First-principles data

InGaZnO4 (amorphous, low density, 5.53 g/cm³), O atom (bonded to 1 In, 1 Ga and 2 Zn at 1.87 to 2.29 Å), defect-free, melt-quenched sample 6 by HSE06 on r²SCAN geometries (remark: such values missed their lab check; a learned potential made the glass) → ¹⁷O quadrupolar coupling constant C_Q 1.50 MHz